MoZrN2 (P-6m2, hexagonal) was studied in GGA-PBEsol, where its c33 equals 439.7 GPa, its c44 equals 147.4 GPa and its isotropic Poisson ratio (VRH) equals 0.304.